{"compound": "otherwise H-passivated Ge(001)-2×1 surface", "system": "reaction PCl3(g) → PCl2* + Cl* (dissociative adsorption) at the two atoms of one dimer (bare Ge and bare Ge), surface cell area 2.56 nm²", "method": "transition-state theory on r2SCAN+rVV10", "remark": "this method missed its lab check on barriers; a higher saddle may lie on the way", "log10 of the number of barrier crossings per second per free site from the gas at 1 Torr, 300 °C": 2.8, "log10 of the number of barrier crossings per second per free site from the gas at 1 Torr, 400 °C": 2.6, "log10 of the number of barrier crossings per second per free site from the gas at 1 Torr, 500 °C": 2.4, "log10(k/s⁻¹) from the adsorbed state at 300 °C": 7.3, "log10(k/s⁻¹) from the adsorbed state at 400 °C": 8.1, "log10(k/s⁻¹) from the adsorbed state at 500 °C": 8.7}
{"compound": "(101) surface of α-cristobalite SiO2 with 4.9 Q³ silanols per nm²", "system": "reaction O-Zr(MeCp)2(OMe)* + H2O → O-Zr(MeCp)2(OH)* + MeOH (co-reactant's ligand exchange; following O-H* + Zr(MeCp)2Me(OMe) → O-Zr(MeCp)2(OMe)* + CH4; the grafted Zr is bonded to one O of the surface), 1.63 nm² surface cell", "method": "transition-state theory on rev-vdW-DF2//r2SCAN+rVV10", "remark": "r2SCAN+rVV10 missed its lab check on barriers; a higher saddle may lie on the way", "log10 of the number of barrier crossings per second per free site from the gas at 1 Torr and 100 °C": -2.3, "log10 of the number of barrier crossings per second per free site from the gas at 1 Torr and 200 °C": -1.5, "log10 of the number of barrier crossings per second per free site from the gas at 1 Torr and 300 °C": -0.9, "log10 of the number of barrier crossings per second per free site from the gas at 1 Torr and 400 °C": -0.5, "log10(k/s⁻¹) from the adsorbed state at 100 °C": 2.4, "log10(k/s⁻¹) from the adsorbed state at 200 °C": 4.4}
{"compound": "otherwise bare GaP(110) surface", "system": "reaction PH3(g) + CH3* → PH2* + CH4(g) (exchange with a surface group; the molecule's H atom bonds to the surface group's C atom, and the rest of the molecule stays on the surface) at a surface Ga atom, with H bonded to a neighboring P, cell area 1.25 nm²", "method": "transition-state theory on HSE06-D3(BJ)//r2SCAN+rVV10", "remark": "not checked against measurements", "log10 of the number of barrier crossings per second per free site from the gas at 1 Torr and 400 °C": 0.5, "log10 of the number of barrier crossings per second per free site from the gas at 1 Torr and 550 °C": 0.7, "log10 of the number of barrier crossings per second per free site from the gas at 1 Torr and 700 °C": 0.9, "log10(k/s⁻¹) from the adsorbed state at 400 °C": 3.6, "log10(k/s⁻¹) from the adsorbed state at 550 °C": 5.1, "log10(k/s⁻¹) from the adsorbed state at 700 °C": 6.1}
{"compound": "hydroxylated monoclinic HfO2(-111), with 2.3 terminal OH and 2.3 bridging OH per nm²", "system": "reaction O-H* + SnCl4 → O-SnCl3* + HCl (first ligand exchange), 1.31 nm² cell", "method": "transition-state theory on RPBE//r2SCAN+rVV10", "remark": "r2SCAN+rVV10 missed its lab check on barriers; a lower path may exist", "log10 of the number of barrier crossings per second per free site from the gas at 1 Torr and 400 °C": -8.7}
{"compound": "hydroxylated hexagonal La2O3(0001), with 10.0 OH per nm²", "system": "reaction O-La(iPrCp)2* + H2O → O-La(iPrCp)(OH)* + iPrCpH (co-reactant's ligand exchange; following O-H* + La(iPrCp)3 → O-La(iPrCp)2* + iPrCpH; the grafted La is bonded to one O and two OH of the surface), 1.20 nm² cell", "method": "transition-state theory on rev-vdW-DF2//r2SCAN+rVV10", "remark": "r2SCAN+rVV10 missed its lab check on barriers; the barrier may be largely the molecule's release from another site; the products lie above the transition state", "log10 of the number of barrier crossings per second per free site from the gas at 1 Torr, 100 °C": 3.6, "log10 of the number of barrier crossings per second per free site from the gas at 1 Torr, 200 °C": 3.3, "log10 of the number of barrier crossings per second per free site from the gas at 1 Torr, 300 °C": 3.2, "log10 of the number of barrier crossings per second per free site from the gas at 1 Torr, 400 °C": 3.1, "log10(k/s⁻¹) from the adsorbed state at 100 °C": 5.5, "log10(k/s⁻¹) from the adsorbed state at 200 °C": 7.1}
{"compound": "NH2/NH-terminated a-Si3N4 (4.3 NH2 nm⁻², 4.3 NH nm⁻²)", "system": "etch step (*N)2SiF2 + HF(g) → (*N)SiF3 + *NH (HF breaking the Si-N back bond; once the site has reacted with 1 HF), site: Si, initial bonds: F 1.59 Å, F 1.60 Å, N 1.72 Å, N 1.73 Å, bond broken: 1.72 Å, cell area: 1.16 nm²", "method": "transition-state theory on RPBE//r2SCAN+rVV10", "remark": "r2SCAN+rVV10 missed its lab check on barriers; its edge-sharing tetrahedra may be unusually reactive; one patch of a glass that a learned potential made; one site of one small amorphous model; the surface is metastable, as it has a lower form", "decadic logarithm of the barrier-crossing frequency per vacant site in s⁻¹ from the gas at 1 Torr and 250 °C": -6.6, "decadic logarithm of the barrier-crossing frequency per vacant site in s⁻¹ from the gas at 1 Torr and 600 °C": -2.9, "log10(k/s⁻¹) for barrier crossing from the adsorbed state at 25 °C": -9.5, "log10(k/s⁻¹) for barrier crossing from the adsorbed state at 250 °C": -0.1, "log10(k/s⁻¹) for barrier crossing from the adsorbed state at 600 °C": 5.0}
{"compound": "amorphous Al2O3 (bare surface)", "system": "etch step CH3Cl(g) → CH3 (on 1 O) + Cl (on 1 Al), with the surface's O-Al and O-Al formed, and O-Al parted (CH3Cl breaking its C-Cl bond), 1.11 nm² supercell", "method": "transition-state theory on RPBE//r2SCAN+rVV10", "remark": "not checked against measurements; one patch of a glass that a learned potential made", "decadic logarithm of the barrier-crossing frequency per vacant site in s⁻¹ from the gas at 1 Torr and 250 °C": -4.9, "decadic logarithm of the barrier-crossing frequency per vacant site in s⁻¹ from the gas at 1 Torr and 600 °C": -1.9, "log10(k/s⁻¹) for barrier crossing from the adsorbed state at 25 °C": -2.7, "log10(k/s⁻¹) for barrier crossing from the adsorbed state at 250 °C": 3.8}
{"compound": "otherwise H-covered Si(001)-2×1 with rebonded SB steps", "system": "reaction In(CH3)3(g) → In(CH3)2* + CH3* (dissociative adsorption) at two neighbouring rebonded atoms at a step's foot (bare Si and bare Si), 4.73 nm² cell", "method": "transition-state theory on r2SCAN+rVV10", "remark": "this method missed its lab check on barriers; a barrierless path may exist; a lower path may exist", "log10 of the number of barrier crossings per second per free site from the gas at 1 Torr, 600 °C": 4.0, "log10 of the number of barrier crossings per second per free site from the gas at 1 Torr, 800 °C": 3.6, "log10 of the number of barrier crossings per second per free site from the gas at 1 Torr, 1000 °C": 3.4, "log10(k/s⁻¹) from the adsorbed state at 400 °C": 10.2, "log10(k/s⁻¹) from the adsorbed state at 600 °C": 10.7, "log10(k/s⁻¹) from the adsorbed state at 800 °C": 11.1}
{"compound": "(10-10) face of GaN with all outermost Ga singly NH2-terminated and all outermost N singly H-terminated", "system": "reaction NH2* + H2O2 → OOH* + NH3 (surface group's replacement), 0.99 nm² surface cell", "method": "transition-state theory on rev-vdW-DF2//r2SCAN+rVV10", "remark": "not checked against measurements", "log10 of the number of barrier crossings per second per free site from the gas at 1 Torr and 100 °C": -0.5, "log10 of the number of barrier crossings per second per free site from the gas at 1 Torr and 200 °C": -0.3, "log10 of the number of barrier crossings per second per free site from the gas at 1 Torr and 300 °C": -0.2, "log10 of the number of barrier crossings per second per free site from the gas at 1 Torr and 400 °C": -0.1, "log10(k/s⁻¹) from the adsorbed state at 100 °C": 1.0, "log10(k/s⁻¹) from the adsorbed state at 200 °C": 3.4}
{"compound": "Si0.5Ge0.5(100) with OH-terminated Si and H-terminated Ge on every dimer, on alternate sides of the row", "system": "reaction O-H* + TiCl4 → O-TiCl3* + HCl (first ligand exchange), surface cell area 1.22 nm²", "method": "transition-state theory on HSE06-D3(BJ)//r2SCAN+rVV10 with a CCSD(T) cluster correction", "remark": "r2SCAN+rVV10 missed its lab check on barriers; one random arrangement of the alloy", "log10 of the number of barrier crossings per second per free site from the gas at 1 Torr, 400 °C": 4.1, "log10(k/s⁻¹) from the adsorbed state at 100 °C": 5.6, "log10(k/s⁻¹) from the adsorbed state at 200 °C": 7.2, "log10(k/s⁻¹) from the adsorbed state at 300 °C": 8.2, "log10(k/s⁻¹) from the adsorbed state at 400 °C": 8.9}
{"compound": "β phase of the c(4×4) reconstruction of clean AlAs(001)", "system": "reaction AsH3(g) → AsH2* + H* (dissociative adsorption) at the two atoms of one dimer (bare As and bare As), site on the central dimer of its block, 1.28 nm² cell", "method": "transition-state theory on rev-vdW-DF2//r2SCAN+rVV10", "remark": "r2SCAN+rVV10 missed its lab check on barriers", "log10 of the number of barrier crossings per second per free site from the gas at 1 Torr and 400 °C": -6.5, "log10 of the number of barrier crossings per second per free site from the gas at 1 Torr and 550 °C": -4.6, "log10 of the number of barrier crossings per second per free site from the gas at 1 Torr and 700 °C": -3.3, "log10(k/s⁻¹) from the adsorbed state at 400 °C": 1.3, "log10(k/s⁻¹) from the adsorbed state at 550 °C": 3.3}
{"compound": "AlN (10-10) surface, NH2:Al = 1:1 and H:N = 1:1 in the top layer, NH2 on Al and H on N", "system": "reaction N-AlMe(OiPr)* + NH2 → N-Al(NH2)(OiPr)* + Me (ligand's substitution by a radical; following N-H* + AlMe2(OiPr) → N-AlMe(OiPr)* + CH4; the grafted Al is bonded to one N and one NH2 of the surface), surface cell area 0.93 nm²", "method": "transition-state theory on rev-vdW-DF2//r2SCAN+rVV10", "remark": "not checked against measurements", "log10 of the number of barrier crossings per second per free site from the gas at 1 Torr, 100 °C": -8.0, "log10 of the number of barrier crossings per second per free site from the gas at 1 Torr, 200 °C": -5.8, "log10 of the number of barrier crossings per second per free site from the gas at 1 Torr, 300 °C": -4.3, "log10 of the number of barrier crossings per second per free site from the gas at 1 Torr, 400 °C": -3.2, "log10(k/s⁻¹) from the adsorbed state at 100 °C": -2.8, "log10(k/s⁻¹) from the adsorbed state at 200 °C": 0.4}